Computed values

* LiMg2Co5Ge2 (space group R-3m): r²SCAN calculated density 6.77 g/cm³, decomposition energy (negative if stable) 210 meV atom⁻¹, cohesive energy (E_coh) 3.60 eV atom⁻¹, total density of states (TDOS) at E_F 0.45 per eV per atom
* Cu2NiO4 (space group Fd-3m): r²SCAN calculated density 5.98 g/cm³, decomposition energy (negative if stable) 104 meV atom⁻¹, cohesive energy (E_coh) 4.13 eV atom⁻¹, total density of states (TDOS) at E_F 0.28 per eV per atom
* Li4Ti3O8 (space group F222): r²SCAN+U calculated density 3.52 g/cm³
* TiPt2Be (space group P63/mmc): r²SCAN calculated density 12.82 g/cm³, cohesive energy (E_coh) 5.79 eV atom⁻¹, total density of states (TDOS) at E_F 0.50 per eV per atom
* ScIrGa2 (space group Cmcm): r²SCAN calculated density 9.35 g/cm³, cohesive energy (E_coh) 5.00 eV atom⁻¹, total density of states (TDOS) at E_F 0.55 per eV per atom
* Rb2NaYF6 (space group I4/m): r²SCAN+rVV10 calculated density 3.92 g/cm³, cohesive energy (E_coh) 4.87 eV atom⁻¹
* KNa4BiO5 (space group C2/m): r²SCAN+rVV10 calculated density 4.19 g/cm³, decomposition energy (negative if stable) 33 meV atom⁻¹, cohesive energy (E_coh) 3.51 eV atom⁻¹
* CoNi3Pt4 (space group P4/mmm): r²SCAN calculated density 15.97 g/cm³, decomposition energy (negative if stable) 3 meV atom⁻¹, cohesive energy (E_coh) 5.31 eV atom⁻¹, total density of states (TDOS) at E_F 0.93 per eV per atom
* MnI2 (space group Pnnm): r²SCAN+U calculated density 4.85 g/cm³, decomposition energy (negative if stable) 21 meV atom⁻¹ [measured: MnI2 (CdI2 type, P-3m1): density 5.01 g/cm³ (from X-ray lattice parameters, X-ray diffraction)]
* Sr2Pt2In (space group C2/c): r²SCAN calculated density 8.97 g/cm³, decomposition energy (negative if stable) -30 meV atom⁻¹, cohesive energy (E_coh) 4.39 eV atom⁻¹, total density of states (TDOS) at E_F 0.35 per eV per atom
* Pt2CrO6 (space group P21/c): r²SCAN+U calculated density 9.56 g/cm³, decomposition energy (negative if stable) 13 meV atom⁻¹, total density of states (TDOS) at E_F 0.39 per eV per atom
* CsAl(CN2)2 (space group I-42d): r²SCAN+rVV10 calculated density 2.44 g/cm³, decomposition energy (negative if stable) 1 meV atom⁻¹, cohesive energy (E_coh) 5.51 eV atom⁻¹
* Ca2ZrTe4 (space group Cmmm): r²SCAN calculated density 4.64 g/cm³, decomposition energy (negative if stable) 46 meV atom⁻¹, cohesive energy (E_coh) 4.22 eV atom⁻¹
* Ta2V3Al (space group P63/mmc): r²SCAN calculated density 9.98 g/cm³, cohesive energy (E_coh) 5.77 eV atom⁻¹, total density of states (TDOS) at E_F 1.06 per eV per atom
* CsB3S5 (space group C2): PBE calculated density 2.41 g/cm³, decomposition energy (negative if stable) 6 meV atom⁻¹, cohesive energy (E_coh) 4.50 eV atom⁻¹
* Hg3(BO3)2 (space group P-1): r²SCAN+rVV10 calculated density 7.44 g/cm³, decomposition energy (negative if stable) 85 meV atom⁻¹, cohesive energy (E_coh) 4.27 eV atom⁻¹
* Sr5PtPb2 (space group Fmmm): r²SCAN calculated density 6.04 g/cm³, cohesive energy (E_coh) 3.25 eV atom⁻¹
* CoAsTe (space group Pmn21): r²SCAN+rVV10 calculated density 7.95 g/cm³, decomposition energy (negative if stable) 18 meV atom⁻¹, cohesive energy (E_coh) 3.76 eV atom⁻¹, total density of states (TDOS) at E_F 0.16 per eV per atom
* SrV4O9 (space group P4/n): r²SCAN+U calculated density 3.89 g/cm³, decomposition energy (negative if stable) 17 meV atom⁻¹
* CsCu2Cl3 (space group Cmcm): PBE calculated density 3.55 g/cm³, decomposition energy (negative if stable) -4 meV atom⁻¹, cohesive energy (E_coh) 3.00 eV atom⁻¹
* K3AuSe2 (space group R-3c): r²SCAN+rVV10 calculated density 3.85 g/cm³, decomposition energy (negative if stable) -48 meV atom⁻¹, cohesive energy (E_coh) 3.09 eV atom⁻¹
* MgAl6P6Te (space group Cmc21): r²SCAN calculated density 2.69 g/cm³, cohesive energy (E_coh) 4.01 eV atom⁻¹
* AuAlO2 (space group I41/a): r²SCAN+rVV10 calculated density 7.96 g/cm³, decomposition energy (negative if stable) 451 meV atom⁻¹, cohesive energy (E_coh) 5.01 eV atom⁻¹
* GdYbLuO4 (space group Pmc21): r²SCAN calculated density 9.81 g/cm³, cohesive energy (E_coh) 6.70 eV atom⁻¹
* MgI2 (space group I-42d): r²SCAN+rVV10 calculated density 3.84 g/cm³, decomposition energy (negative if stable) 72 meV atom⁻¹, cohesive energy (E_coh) 2.72 eV atom⁻¹ [measured: MgI2 (P-3m1): density 4.43 g/cm³ (298 K), cohesive energy 174.3 kcal/mol (298 K)]
* Ca12Mg2Cu5 (space group Imm2): r²SCAN calculated density 2.42 g/cm³, decomposition energy (negative if stable) 66 meV atom⁻¹, cohesive energy (E_coh) 2.54 eV atom⁻¹, total density of states (TDOS) at E_F 0.86 per eV per atom
* Sr3MoO6 (space group P-1): r²SCAN calculated density 5.14 g/cm³, decomposition energy (negative if stable) 31 meV atom⁻¹, cohesive energy (E_coh) 5.65 eV atom⁻¹
* Th2Te5Se (space group Pmmn): r²SCAN calculated density 6.68 g/cm³, decomposition energy (negative if stable) 11 meV atom⁻¹, cohesive energy (E_coh) 4.46 eV atom⁻¹
* KCu3Se2 (space group C2/m): r²SCAN calculated density 5.46 g/cm³, decomposition energy (negative if stable) 23 meV atom⁻¹, cohesive energy (E_coh) 3.45 eV atom⁻¹
* NaAgTe (space group Pnma): r²SCAN calculated density 5.67 g/cm³, decomposition energy (negative if stable) -39 meV atom⁻¹, cohesive energy (E_coh) 2.73 eV atom⁻¹
* LaIrZn (space group P-62m): r²SCAN calculated density 10.53 g/cm³, decomposition energy (negative if stable) 23 meV atom⁻¹, cohesive energy (E_coh) 4.83 eV atom⁻¹, total density of states (TDOS) at E_F 0.46 per eV per atom
* BaBe2(BO3)2 (space group Fddd): r²SCAN calculated density 3.78 g/cm³, decomposition energy (negative if stable) -12 meV atom⁻¹, cohesive energy (E_coh) 6.50 eV atom⁻¹